DFT results

Q: What does PET-OMat-S+D3(BJ) (machine-learned potential) give for RuNiGe2 (Pmn2_1) ((010) in-plane biaxial strain of -3%)?
A: The strain energy Es is 13.58 meV atom⁻¹ and the direction-averaged in-plane stress σip (positive for tension) is -5.045 GPa.

Task: estimate the MEAM (force field) result for MnCo7 (P4/mmm) ([100] axis strained uniaxially by +1.5%).
Answer: strain energy Es 1.239 meV atom⁻¹ and applied uniaxial stress (σ > 0 for tension) 2.402 GPa